First-principles data

crystal, space group, case, theory, result
Ga3PAsSb, "P3m1, No. 156", "neutral Sb on the As site, 24-atom simulation cell", r²SCAN+rVV10, density of states within about 0.4 eV of the Fermi energy 0.027 states/eV per atom
A15 Nb3Ir, -, -, r²SCAN, density of states within about 0.4 eV of the Fermi energy 0.664 states/eV per atom
Pt2CuAl, "P4/mmm, No. 123", "Ge substituting for Al, 1 in every 8 substituted", PBE, density of states within about 0.4 eV of the Fermi energy 0.202 states/eV per atom
Zr3WTiC5, R3m, -, r²SCAN+SOC, density of states within about 0.4 eV of the Fermi energy 0.225 states/eV per atom
TaSiC2, "P63mc, No. 186", "neutral vacancy on the Si sublattice, 32-atom simulation cell", revPBE, density of states within about 0.4 eV of the Fermi energy 0.348 states/eV per atom
Mg2Ir5NiB2, "P4/mbm, No. 127", -, PBE, density of states within about 0.4 eV of the Fermi energy 0.607 states/eV per atom
rock-salt ZrN, Fm-3m, "B substituting for N, 1 in 16", r²SCAN, density of states within about 0.4 eV of the Fermi energy 0.312 states/eV per atom
1T-titanium diselenide, -, "ε_biaxial = -3.6%, strain plane (0001)", rev-vdW-DF2, density of states within about 0.4 eV of the Fermi energy 0.351 states/eV per atom
WTaO4, P-421m, -, r²SCAN+rVV10, density of states within about 0.4 eV of the Fermi energy 0.336 states/eV per atom
HfTiBN, "R3m, No. 160", -, PBEsol, density of states within about 0.4 eV of the Fermi energy 0.241 states/eV per atom
ScNi2, Fd-3m, -, LDA, density of states within about 0.4 eV of the Fermi energy 0.822 states/eV per atom
GeTeSe, -, atomically thin sheet, PBEsol, density of states within about 0.4 eV of the Fermi energy 0.486 states/eV per atom
delta-MoN, P63mc, "neutral B interstitial, 32-atom cell", PBE, density of states within about 0.4 eV of the Fermi energy 0.424 states/eV per atom
LaRu2Al2B, P4/mmm, -, PBE, density of states within about 0.4 eV of the Fermi energy 0.421 states/eV per atom
Ru2Pt, "Immm, No. 71", "neutral Pt on the Ru site, 27-atom simulation cell", r²SCAN, density of states within about 0.4 eV of the Fermi energy 0.860 states/eV per atom
Pt2GeSi, "Pmc21, No. 26", "neutral vacancy on the Ge sublattice, 32-atom simulation cell", r²SCAN, density of states within about 0.4 eV of the Fermi energy 0.222 states/eV per atom
Hf4C3N, "Cmmm, No. 65", -, PBE, density of states within about 0.4 eV of the Fermi energy 0.169 states/eV per atom
TiMo, Pm-3m, -, PBE, density of states within about 0.4 eV of the Fermi energy 1.433 states/eV per atom
Ta2Mo2AsP3, "Cm, No. 8", "neutral As on the P site (site 3 of 3), 24-atom simulation cell", PBEsol, density of states within about 0.4 eV of the Fermi energy 0.364 states/eV per atom
WVS4, P-6m2, "neutral S vacancy (next to 3 W), 24-atom cell", LDA, density of states within about 0.4 eV of the Fermi energy 0.426 states/eV per atom; spin polarization near EF -9.43 %; net spin magnetization integrated over the cell 1.786 Bohr magnetons; maximum local spin moment 0.410 Bohr magnetons
Zr2Fe, "I4/mcm, No. 140", -, r²SCAN+rVV10, density of states within about 0.4 eV of the Fermi energy 0.962 states/eV per atom
Ta2W2CN, "P2/m, No. 10", "neutral vacancy on the N sublattice, 24-atom simulation cell", PBEsol, density of states within about 0.4 eV of the Fermi energy 0.490 states/eV per atom
WMoGe2Si2, "P4mm, No. 99", "Ga substituting for Ge (next to 1 Mo, 5 Si and 4 W), dopant: Ga, 12.5%", rev-vdW-DF2, density of states within about 0.4 eV of the Fermi energy 0.209 states/eV per atom
Mo (molybdenum), "Im-3m, No. 229", "substitutional Hf atom, 1 in every 32 substituted", PBE, density of states within about 0.4 eV of the Fermi energy 0.644 states/eV per atom